According to ωB97X-D3(BJ), gaseous RuH(N(SiH3)2)(acac)2(CO) (acac: acetylacetonate) (remark: a species has a lower, rearranged form) has a dipole moment of 5.85 D. At the ωB97X-D3(BJ) level, gaseous Al(OSi(OSiH3)2(OCH(CH3)2))(CH3)2 shows a dipole moment of 3.55 D. At the ωB97X-D3(BJ) level, gaseous Rh(CH3N(CH3)NH)Cl2 shows a dipole moment of 8.65 D. According to ωB97X-D3(BJ), gaseous triplet RuH(tmm)(SH)(CO)2 (tmm: trimethylenemethane) (remark: a species has a lower, rearranged form; a species is a high-lying triplet, not what would really form) has a dipole moment of 3.39 D. According to ωB97X-D3(BJ), gaseous Hf(SiHClF)F3 has a dipole moment of 1.69 D. At the ωB97X-D3(BJ) level, gaseous V(CH3O)(OH)Cl3 shows a dipole moment of 3.62 D. At the ωB97X-D3(BJ) level, gaseous SiCl2F2 shows a dipole moment of 0.66 D. According to ωB97X-D3(BJ), gaseous Nb(CH3O)(CH3)3Cl has a dipole moment of 4.54 D.